crystal	space group	system	theory	remark	result
Ga₂O₃ in the amorphous state	-	O atom (bonded to 3 Ga; 3.22 Å from the defect) at interstitial H (charge -1; as H on metal; nearest metals Ga at 1.6 Å, Ga at 2.4 Å, Ga at 2.6 Å, Ga at 2.9 Å and Ga at 2.9 Å)	r2SCAN	such values missed their lab check; a learned potential made the glass; the structure isn't a minimum in HSE06; usually not the lowest form at this charge	¹⁷O QCC (C_Q) 4.96 MHz; asymmetry parameter η of the electric field gradient tensor 0.64
*SiH₃Cl → *SiH₃ + *Cl over Mo(111)	-	-	RPBE//rev-vdW-DF2	not checked against measurements	ΔE of reaction with adsorbates at infinite separation -1.92 eV
α-quartz silica	-	Al–B complex (Al_Si–B_Si), charge -1, spin 1/2, about C1 symmetry, nucleus: O with 1 Si at 1.57 Å and 1 Al at 1.70 Å, 2.84 Å from the atom with the most spin	PBEsol on HSE06 geometries	HSE06, which gave the structure, may spread the hole too far	Fermi contact hyperfine coupling a_iso of ¹⁷O -0.48 MHz; b(¹⁷O) in A∥ = a + 2b -8.72 MHz; electric quadrupole interaction constant eQV_zz/h of O-17 -3.30 MHz; Voronoi spin population of the atom 0.054 electrons
gaseous CuCp(NCMe)⁺	-	doublet, cation of: (acetonitrile)(cyclopentadienyl)copper	ωB97X-D3(BJ)	-	q_Hirshfeld(Cu) 0.52 e; Hirshfeld fragment charge of Cp 0.23 e; Hirshfeld charge on the acetonitrile ligand 0.25 e; Hirshfeld spin population ρ_spin(Cu) 0.25; Hirshfeld spin population on the Cp ligand 0.73; Hirshfeld spin population on the acetonitrile ligand 0.02
a-InGaZnO₄ (low density, 4.75 g/cc)	-	Ga atom (bonded to 4 O at 1.82 to 1.86 Å), no defects, quench #7	r²SCAN with semicore states	such values missed their lab check; a learned potential made the glass; the sign means little, as η is near 1	⁷¹Ga NMR quadrupolar coupling parameter C_Q -11.1 MHz
freestanding (001)-oriented film of θ-phase Al₂O₃ (C2/m, 6 cation layers thick)	-	indexed using lattice constants 11.8 × 2.9 × 5.6 Å, uncoated, variable-cell relaxation in plane, as-cut area basis	r²SCAN+rVV10	not checked against measurements; the film left that phase as it relaxed, and what it became depends on the search	mean cation q_Bader (cation layer 1 from the surface, two-face average) 2.48 e; mean cation q_Bader (cation layer 2 from the surface, two-face average) 2.52 e; mean cation q_Bader (cation layer 3 from the surface, two-face average) 2.51 e
amorphous MoO₃ with 4.1 × 10¹⁴ OH/cm² (model of Mo native oxide)	-	reaction hexyne → C6H10* (in which its C bonds to the surface's O; hexyne = 3-hexyne), in-plane cell area 1.46 nm²	HSE06-D3(BJ)//r²SCAN+rVV10	not checked against measurements; one patch of a glass that a learned potential made; the path was followed in a higher electronic state	reaction energy from the separated reactants to the adsorbed products -2.34 eV
Cu self-diffusion along the coincidence interface of Cu(111) with Ti(0001)	-	domain matching at 4:3 surface unit cells, 30° twist, Ti carrying strains of -0.6% and -0.6%	PBEsol	the same calculation in r2SCAN missed its lab check; an idealized interface; metastable, as the host can rebuild around the defect	copper vacancy migration barrier in the [1̄01] direction 0.21 eV; copper vacancy migration barrier in the [12̄1] direction 0.21 eV
aqueous cleavage of the Si-O bond of Si(OH)2-O in the ring Si(OH)2O(Si(OH)2O)3 (a cluster model of SiO2) by OH⁻	-	with 3 extra explicit water molecules and 1 M etchant, via an associative route	ωB97M-V/C-PCM//B3LYP-D4	this method missed its lab check	free energy of the pre-reaction complex with respect to the isolated reactants at 25 °C -57.7 kJ/mol; ΔG at 25 °C from the separated reactants to the first transition state (Si–O bond formation with hydrogen transfer) -12.1 kJ/mol; ΔGIM relative to the sum of the isolated reactants (adduct intermediate, T = 25 °C) -20.9 kJ/mol; ΔG‡(TS2) with respect to the separated reactants for Si–O bond scission at 25 °C -9.0 kJ/mol; G_rel of the product complex (25 °C, reference: infinitely separated reactants) -42.1 kJ/mol
the second intermediate in the aqueous cleavage of the In-Sb bond of InCl2(H2O)-SbH2 (a cluster model of InSb) by HCl	-	3 further explicit waters, etchant at 1 mol/L, its parts already together, a path on which the metal first binds the new group; at this point: with the bond whole and a new group other than water on the metal	ωB97M-V/SMD//B3LYP-D4	-	WBI(In–Sb_leaving) 0.47; charge of the central In in Knizia's intrinsic atomic orbital scheme 1.07 e; IAO charge on the leaving Sb 0.52 e
amorphous ternary oxide containing indium and gallium in a mole ratio of 3 to 1	-	In atom (bonded to 6 O at 2.12 to 2.45 Å), no defects, quench #2	r²SCAN with semicore states	such values missed their lab check, which had only other elements; a learned potential made the glass	¹¹⁵In NMR quadrupolar coupling parameter C_Q -162 MHz
cubic boron nitride	F4̄3m	Hf incorporated on the B sublattice, defect charge +1, carrier-phonon scattering not included	PBEsol (partly with r²SCAN force constants) + T-matrix and Boltzmann transport	the same calculation in r2SCAN missed its lab check on dopants that give free carriers; the defect's scattering is probably a little low; from a small supercell, whose images affect the defect strongly	κ_lat(300 K) at a defect concentration of 1×10¹⁷ cm⁻³ 864 W m⁻¹ K⁻¹; κph (T = 300 K, n_def = 1 × 10¹⁸ cm⁻³) 826 W m⁻¹ K⁻¹; lattice thermal conductivity at 300 K for a defect concentration of 1 × 10¹⁹ cm⁻³ 642 W m⁻¹ K⁻¹; lattice thermal conductivity at 300 K for a defect concentration of 1 × 10²⁰ cm⁻³ 261 W m⁻¹ K⁻¹; phonon thermal conductivity at 300 K and a defect density of 1 × 10²¹ cm⁻³ 53.0 W m⁻¹ K⁻¹
conversion of adsorbed Ir(CH₂CHCH₂)₂ and adsorbed oxygen into adsorbed Ir(CH₂CHCH₂) and adsorbed CH₂CH(CH₂)O on Ir(111)	-	-	optB88-vdW//rev-vdW-DF2	this method puts whole depositions too far uphill	ΔE of reaction with adsorbates at infinite separation 0.21 eV
gaseous ZnCl	-	name: zinc monochloride	ωB97M-V//ωB97X-D3(BJ)	not checked against measurements	vertical ionization potential 8.98 eV; adiabatic ionization energy 8.87 eV; vertical electron affinity 1.91 eV; adiabatic electron affinity 2.16 eV; anion vertical detachment energy 2.57 eV
gas-phase dissociation C3H8 → nPr + H	-	parent molecule: propane	B2GP-PLYP-D3(BJ)//ωB97X-D3(BJ)	not checked against measurements	0 K bond dissociation energy 4.20 eV
thermal ALD of TaN on N-terminated ε-TaN(10-11) from TaCl5, then NH3	-	doses: 10 Pa for 2 s then 100 Pa for 10 s, with 5 s purges	a mean-field microkinetic model on r²SCAN+rVV10//rev-vdW-DF2 (worse than guessing on published processes)	this model missed its lab check; the model lacks some of a nitride's states, so a lack of growth may be false; no growth of TaN; that may be false, as this functional puts deposition too far uphill; not yet steady	net growth per cycle (GPC) of N at 100 °C 0.018 atoms/nm²; net growth per cycle (GPC) of Ta at 100 °C 0.00 atoms/nm²